Simulation summary

amorphous InGaZnO4 quenched at 3 K/ps, O atom (bonded to 3 Ga and 1 Zn; 3.31 Å from the defect) at an O vacancy (charge 0; the missing O was bonded to 2 In and 1 Ga; nearest metals Ga at 1.6 Å, In at 1.8 Å, In at 2.4 Å, Ga at 3.3 Å and Zn at 3.4 Å); r2SCAN (remark: such values missed their lab check; a learned potential made the glass); ¹⁷O C_Q 2.83 MHz; EFG asymmetry parameter η 0.55